crystal & theory & remark & interlayer mass-transport rate per path, exchange mechanism, downward, at 25 °C [s⁻¹] & interlayer mass-transport rate per path, exchange mechanism, downward, at 100 °C [s⁻¹] & interlayer mass-transport rate per path, exchange mechanism, downward, at 250 °C [s⁻¹] & interlayer mass-transport rate per path, exchange mechanism, downward, at 400 °C [s⁻¹] \\
\hline
one Zn adatom at the A step of Ni(111), the step with a square microfacet & transition-state theory on RPBE & the same calculation in r2SCAN+rVV10 missed its lab check on barriers; the prefactor is assumed, and may be tenfold off & 150 & 15000 & 3e+06 & 5.5e+07 \\
isolated Al adatom at an In-alloyed A-type step edge on Al(111) (In in alternate edge sites) & transition-state theory on r2SCAN+rVV10 & this method missed its lab check on barriers; the adatom is metastable, as it's lower once it enters or rearranges the surface; the added element's arrangement is assumed; the prefactor is assumed, and may be tenfold off; only a scale, as the barrier is under 3 kT & 3e+11 & 4.9e+11 & 8.5e+11 & 1.2e+12 \\
a single Mg adatom at an A step (with a square microfacet) of Zn(0001) & transition-state theory on RPBE with r2SCAN+rVV10's prefactor & the same calculation in r2SCAN+rVV10 missed its lab check on barriers; the prefactor is assumed, and may be tenfold off; only a scale, as the barrier is under 3 kT & 2.7e+12 & 2.8e+12 & 2.9e+12 & 3e+12 \\
single Ru adatom at an A step (square microfacet) of Ru(0001) whose edge carries Al in every third site & transition-state theory on RPBE with PBEsol's prefactor & the same calculation in r2SCAN+rVV10 missed its lab check on barriers; the added element's arrangement is assumed; the prefactor is assumed, and may be tenfold off & 11000 & 570000 & 5e+07 & 5.9e+08 \\